Task: estimate the optB88-vdW result for Mg5ZnO6 [P31m].
Answer: calculated energy gap 2.93 eV